Simulation summary

Task: estimate the PBE0-D3(BJ) on r²SCAN+rVV10 geometries result for one H2O molecule in organosilicate glass (SiCOH) with CH2 as a quarter of its bridges (modelled as Si32C16O48H32) (at one cell's bottleneck, in a ring of 7 Si and 7 O atoms, centred 2.32 Å from the nearest atom of the undisturbed glass, closest contact H to O 1.78 Å) (remark: not checked against measurements; the glass is a bond-switching model).
Answer: barrier to permeation (highest point of the easiest path through the glass, relative to the free gas) -0.05 eV and barrier to diffusion (highest point of the easiest path through the glass, relative to the lowest site) 0.50 eV

Q: What does CCSD(T)//ωB97X-D3(BJ) give for the gas-phase dissociative electron attachment e⁻ + InMe(CF3) → InMe⁻ + CF3 (remark: not checked against measurements)?
A: The thermochemical threshold energy at 0 K is 0.99 eV.

Task: estimate the r²SCAN result for a Zn atom (bonded to 4 O; 2.53 Å from the defect) at interstitial H (charge -1; as a hydroxyl; nearest metals Ga at 2.4 Å, Zn at 2.5 Å, Zn at 2.5 Å, In at 2.5 Å and Zn at 2.6 Å) in amorphous oxide with a metal composition of In:Ga:Zn = 2:1:3 (remark: such values missed their lab check; a learned potential made the glass; it may ionize in a larger cell; metals trap two of the electrons, and in HSE06 such forms are almost never as stable as charge +1; includes a lasting rearrangement of the glass).
Answer: quadrupole coupling C_Q of ⁶⁷Zn 28.0 MHz and field-gradient asymmetry η 0.70

Q: What does r²SCAN give for a free-standing 0.78 nm diameter [100] nanowire of ZrN [Fm-3m] (18 atoms per repeat, as Zr9N9, 300 K, current along the wire, by projection on atomic spheres)?
A: The share of the ballistic conductance (on the undercoordinated atoms) is 85.0 %.

Task: estimate the rev-vdW-DF2 result for Sn on B's site beside Cl on N's site in free-standing monolayer h-BN (remark: such values missed their lab check).
Answer: transition level above valence band (+1/0) 0.62 eV, transition level relative to the vacuum level (+1/0) -5.35 eV, transition level above valence band (0/-1) 2.67 eV and transition level relative to the vacuum level (0/-1) -3.30 eV

Task: estimate the scalar-relativistic r²SCAN result for a free pair of neutral magnesium and copper atoms (lowest electronic state found, relative to the separated-atom limit) (remark: not checked against measurements).
Answer: interaction energy (1.6 Å apart) 3.278 eV, interaction energy (1.8 Å apart) 0.672 eV, interaction energy (2 Å apart) -0.571 eV and interaction energy (2.2 Å apart) -1.093 eV

Task: estimate the rev-vdW-DF2 result for CH3C(O)CC(CH3)O on Ir(111) (remark: this method missed its lab check).
Answer: formation energy (against CH4(g), H2O(g) and H2(g)) 4.31 eV

Q: What does r²SCAN-D4//ωB97X-D3(BJ) give for the gas-phase dissociative ionization e⁻ + BMe3(NCMe) → BMe2(NCMe) + CH3⁺ + 2 e⁻ (NCMe: acetonitrile) (remark: not checked against measurements)?
A: The thermochemical threshold energy at 0 K is 12.40 eV.

Q: What does HSE give for F on O's site in wurtzite BeO [P63mc] (in its lowest form at each charge) (remark: not checked against measurements)?
A: The change in formation energy at a hydrostatic volume change of -1.5% (charge -1, Fermi level at the valence band top) is 192 meV, the change in formation energy at a hydrostatic volume change of +1.5% (charge -1, Fermi level at the valence band top) is -192 meV, the change in formation energy at -2% biaxial strain in the (001) plane (charge -1, Fermi level at the valence band top) is 44 meV, the change in formation energy at +2% biaxial strain in the (001) plane (charge -1, Fermi level at the valence band top) is -272 meV, the change in formation energy at -1% strain under uniaxial stress along [100] in the most favourable orientation (charge -1, Fermi level at the valence band top) is 14 meV and the change in formation energy at +1% strain under uniaxial stress along [100] in the most favourable orientation (charge -1, Fermi level at the valence band top) is -56 meV.

Q: What does RPBE-D3//r²SCAN+rVV10 give for SF4 on an unpassivated Si(100) wafer surface, p(2×2) with buckled dimers (coverage 0.85 × 10¹⁴ cm⁻², molecular state) (remark: the same calculation in r2SCAN+rVV10 missed its lab check; at best metastable, as a reacted form is lower in r2SCAN+rVV10)?
A: The adsorption energy (negative if bound) is -0.37 eV.

Q: What does HSE give for Si on Al's site in alpha-Al2O3 [R-3c] (charge 0, spin 1/2, about C3 symmetry, nucleus: O with 1 Si at 1.73 Å and 3 Al at 1.88 to 2.10 Å, 1.73 Å from the atom with the most spin, mean of 3 alike) (remark: this charge is never the stable one)?
A: The isotropic ¹⁷O hyperfine coupling a is -94.0 MHz, the axial ¹⁷O hyperfine coupling b (A∥ = a + 2b) is -7.58 MHz, the net spin on the atom (in its Voronoi cell) is 0.050 electrons, the net s spin on the atom (in its PAW sphere) is 0.010 electrons and the net p spin on the atom (in its PAW sphere) is 0.031 electrons.

Q: What does HSE give for an interstitial Mn atom (Mn_i) in CuAu-I ordered In0.5Ga0.5As [No. 115] (chemically ordered alloy, most stable configuration on the diffusion path) (remark: not checked against measurements)?
A: The lowest principal value of the elastic dipole (positive if it expands the crystal) (charge +2, Fermi level at the valence band top) is 5.3 eV, the middle principal value of the elastic dipole (positive if it expands the crystal) (charge +2, Fermi level at the valence band top) is 9.7 eV and the highest principal value of the elastic dipole (positive if it expands the crystal) (charge +2, Fermi level at the valence band top) is 9.7 eV.

Q: What does HSE06 ΔSCF on r²SCAN+rVV10 geometries give for an N atom (in AlCl2H5HfN3; bonded to 2 H and Hf) of the adsorbed product of the step Hf-N-H* + AlCl3 → Hf-N-AlCl2* + HCl (earlier: HfCl4 binds at N-H and loses Cl as HCl, then NH3 replaces the grafted group's Cl with NH2, releasing HCl (three times)) on (0001) surface of β-Si3N4 with NH2 and NH coverages of 6.0 and 6.0 nm⁻² (surface concentration Γ = 0.67 nm⁻²) (remark: not checked against measurements; the product may have lower forms)?
A: The core-level N 1s binding-energy shift (relative to N bonded to 3 H in gaseous NH3) is -4.76 eV.

Q: What does GGA-PBEsol give for TiSi2 [Fddd] (C54 structure, axes b < a < c, in shear on (001) along [010], other stresses relaxed) (remark: the same calculation in r2SCAN missed its lab check; in r2SCAN an instability sets in before the peak)?
A: The ideal shear strength (first peak of the true stress) is 21.5 GPa.

Q: What does r²SCAN+rVV10 give for a single Ru adatom on one pseudomorphic layer of Cu grown on Co(0001) (remark: not checked against measurements; the added element's arrangement is assumed)?
A: The hopping diffusion barrier in the easiest direction is 0.024 eV.

Q: What does r²SCAN + transition-state theory give for missing oxygen atom in amorphous In-Zn oxide with an In-to-Zn atomic ratio of 2:1 (N = 168 atoms, sample 2) (remark: a learned potential made the glass; not checked against measurements; the highest saddle's energy is only estimated)?
A: The log10 of the defect's diffusivity in cm²/s (charge +2, at 100 °C) is -14.7, the log10 of the defect's diffusivity in cm²/s (charge +2, at 200 °C) is -11.9, the log10 of the defect's diffusivity in cm²/s (charge +2, at 300 °C) is -10.2 and the log10 of the defect's diffusivity in cm²/s (charge +2, at 400 °C) is -8.9.

Task: estimate the r²SCAN+rVV10//rev-vdW-DF2 result for F atom transfer from adsorbed PF3 to the Si-terminated Mo3Si(110) surface, leaving PF2* (remark: not checked against measurements).
Answer: reaction energy (each species adsorbed separately) -0.01 eV

Q: What does HSE06 on r²SCAN geometries give for an In atom (bonded to 4 O at 1.97 to 2.21 Å) in amorphous InGaZnO4 of low density (5.24 g/cm³) (defect-free, quenched sample 7) (remark: such values missed their lab check, which had only other elements; a learned potential made the glass; the sign means little, as η is near 1)?
A: The quadrupole coupling C_Q of ¹¹⁵In is -372 MHz.

Task: estimate the ωB97M-V//ωB97X-D3(BJ) result for gaseous Fe(CO)3(NH3)⁻ (anion of: amminetricarbonyliron) (remark: spin-contaminated).
Answer: ground-state spin multiplicity 2

Task: estimate the scalar-relativistic Hartree-Fock result for a free pair of neutral rhodium and rhenium atoms (lowest electronic state found, relative to the separated-atom limit) (remark: not checked against measurements).
Answer: interaction energy (0.9 Å apart) 395.0 eV and interaction energy (1 Å apart) 236.8 eV

Task: estimate the r²SCAN+rVV10//rev-vdW-DF2 result for Rh2Si(101) surface [No. 62] (outer planes as cut: Rh/Rh/Rh/Si at depths of 0.0/0.2/0.4/0.7 Å, number 1 by rising energy of 2 such terminations, which differ deeper down, axes: 5.5 × 3.9 × 7.4 Å) (remark: not checked against measurements).
Answer: surface energy (at mid-range chemical potentials) 2.98 J/m²

Q: What does PBEsol ΔSCF on r²SCAN+rVV10 geometries give for a C atom (in C6H19N3Sb; bonded to 3 H and N; C-N 1.45 Å; one of 4 alike) of reacted Sb(NMe2)3 (turned into C6H19N3Sb (with H from the slab, on O)) on (101) surface of α-cristobalite SiO2 with a single-silanol density of 4.9 nm⁻² (surface concentration Γ = 0.61 nm⁻²) (remark: not checked against measurements; other products may be lower; less sure, as electrons probably drifted into a level that the hole pulls down)?
A: The core-level C 1s binding-energy shift (relative to C bonded to 3 H and N in gaseous Sb(NMe2)3) is 0.33 eV.

Q: What does DD-RSH-CAM give for an interstitial B atom (B_i) in cristobalite-like GeSe2 [No. 122] (remark: a lower state may be missing; this method missed its lab check)?
A: The lowest stable charge is -1 e.

Task: estimate the CCSD(T)//PBE0-D3(BJ) result for the gas-phase reaction Ge(NMe2)(OH)3 → Ge(NMe2)(OH)2 + OH (remark: not checked against measurements).
Answer: bond dissociation enthalpy at 298 K 440.3 kJ/mol